- indium gallium zinc oxide (space group R3m, rhombohedral), P-for-Ga substitution, modeled as ordered, 1 x 10^20 defects per cm^3 of charge +2, ignoring phonon scattering by free carriers, mean over all directions: HSE06 (partly with r2SCAN force constants) + T-matrix and Boltzmann transport (remark: the same calculation in r2SCAN missed its lab check on dopants that give free carriers; the defect's scattering is probably a little low; the real, disordered material conducts heat much less well) lattice thermal conductivity at 300 K (with only the defect's force-constant change) 21.2 W/(m K)
- otherwise H-covered 4H-SiC(0001) with bilayer steps, reaction C2H2(g) → C2H2* (addition to dangling bonds; one C atom bonds to the bare site) at a bare C atom at a step's edge, a neighbouring C bears H, 2.62 nm² cell: transition-state theory on RPBE//r2SCAN+rVV10 (remark: r2SCAN+rVV10 missed its lab check on barriers) log10 of the rate of crossing the barrier in s⁻¹ (from the gas at 1 Torr, per free site, 1100 °C) 1.0, log10 of the rate of crossing the barrier in s⁻¹ (from the gas at 1 Torr, per free site, 1350 °C) 1.5, log10 of the rate of crossing the barrier in s⁻¹ (from the gas at 1 Torr, per free site, 1600 °C) 1.8
- the transition state of the gas-phase protolysis Pt(acac)2 + HCl → Pt(acac)Cl + Hacac, singlet path; Hacac: acetylacetone (enol), acac: acetylacetonate: ωB97X-D3(BJ) Pt-O distance (breaking bond) 2.00 Å, Pt-O Mayer bond order (breaking bond) 0.72, H-Cl distance (breaking bond) 1.61 Å, H-Cl Mayer bond order (breaking bond) 0.46, Pt-Cl distance (forming bond) 2.76 Å, Pt-Cl Mayer bond order (forming bond) 0.35
- hydroxylated rutile SnO2(110) at terminal and bridging OH coverages of 4.7 and 4.7 per nm², reaction O-H* + InCl3 → O-InCl2* + HCl (first ligand exchange), surface cell area 1.29 nm²: transition-state theory on r2SCAN+rVV10 (remark: this method missed its lab check on barriers; other bonds change too; sensitive to the slab's thickness; the products lie above the transition state) log10 of the rate constant of crossing the barrier in s⁻¹ (from the adsorbed state, 100 °C) -0.6, log10 of the rate constant of crossing the barrier in s⁻¹ (from the adsorbed state, 200 °C) 2.2, log10 of the rate constant of crossing the barrier in s⁻¹ (from the adsorbed state, 300 °C) 4.0, log10 of the rate constant of crossing the barrier in s⁻¹ (from the adsorbed state, 400 °C) 5.3
- GB diffusion of In in fcc Cu, Σ9 (221)[1-10] symmetric tilt boundary: RPBE (remark: the same calculation in r2SCAN missed its lab check) segregation energy from its most stable site in bulk Cu (negative if bound) -0.41 eV
- gaseous tert-butylhydrazine (tBuNHNH2), N atom (bonded to 2 H and N), isolated molecule: PBEsol ΔSCF on r2SCAN+rVV10 geometries core-level N 1s binding energy (from the vacuum level, calibrated to one measured line) 405.47 eV, core-level N 1s binding-energy shift (relative to N bonded to 3 H in gaseous NH3) -0.05 eV
- the gas-phase dissociative electron attachment e⁻ + InH3(CO) → InH3⁻ + CO: CCSD(T)//ωB97X-D3(BJ) (remark: not checked against measurements) thermochemical threshold energy at 0 K -0.33 eV
- gas-phase reaction SiH3(StBu) → SiH3 + StBu: a collision-limit estimate on ωB97M(2)//PBE0-D3(BJ) (remark: not checked against measurements) log10 of an upper bound on the high-pressure rate constant in s⁻¹ (200 °C) -20.9, log10 of an upper bound on the high-pressure rate constant in s⁻¹ (300 °C) -14.1, log10 of an upper bound on the high-pressure rate constant in s⁻¹ (400 °C) -9.3
- aqueous-phase oxidation of Ga(OH)2(H2O)-AsH2 (a model cluster for GaAs) with H2O2 at the Ga-As bond, 1 M etchant, +3 explicit H2O, multi-step oxidation: LC-ωPBE-D3(BJ)/SMD//B3LYP-D4 (remark: this method missed its lab check; the change with temperature is unreliable; B3LYP-D4 and ωB97M-V disagree, so the saddle may be misplaced; the metal has fewer neighbors than in many solids, so may react far more easily than its film; the metal may hold too few waters; ωB97M-V's barriers on metals are below measured ones) log10 of the Eyring rate per bond in s⁻¹ (80 °C, 1 mol/L of etchant) -8.4
- ZrB2 (space group P6/mmm), Al migration by the vacancy mechanism, on Zr's site, paired with a vacancy of Zr, rich limits set by the pure elements or spontaneous vacancies, ignoring other compounds: r²SCAN (remark: this method missed its lab check; may not be converged with the cell's size; diffusion in real samples may be far faster) activation energy of diffusion with equilibrium vacancies (Zr-rich) 10.07 eV, activation energy of diffusion with equilibrium vacancies (B-rich) 6.88 eV
- silicon-I, interstitial Cl diffusion, path: the lowest for long-range travel, charge +1: DD-r2SCAN migration barrier 1.90 eV
- bare (001)-oriented C54 TiSi2 compared to amorphous SiO2 having 4.1 OH sites per square nanometer, initial uptake of tricarbonyl(trimethylenemethane)ruthenium after the inhibitor butanethiol (100 Pa; a layer with a one-molecule gap in each cell wherever it stays), precursor pressure at the surface 10 Pa: transition-state theory on optB88-vdW//r2SCAN+rVV10 (no better than guessing on published processes) (remark: r2SCAN+rVV10 missed its lab check on sticking probabilities; first steps on ideal surfaces, not a film's selectivity; one patch of a glass that a learned potential made; the limits are for a further step that takes 1 s or no time; the reference surface relaxed to a lower form; the slab has a lower form; this approach missed its lab check on selectivity; uptake on TiSi2(001) is rough) lower limit of log10 of the uptake rate on TiSi2(001) over that on SiO2 (150 °C) -14.9, lower limit of log10 of the uptake rate on TiSi2(001) over that on SiO2 (250 °C) -12.3, lower limit of log10 of the uptake rate on TiSi2(001) over that on SiO2 (350 °C) -10.4, upper limit of log10 of the uptake rate on TiSi2(001) over that on SiO2 (150 °C) -10.9, upper limit of log10 of the uptake rate on TiSi2(001) over that on SiO2 (250 °C) -6.8, upper limit of log10 of the uptake rate on TiSi2(001) over that on SiO2 (350 °C) -3.8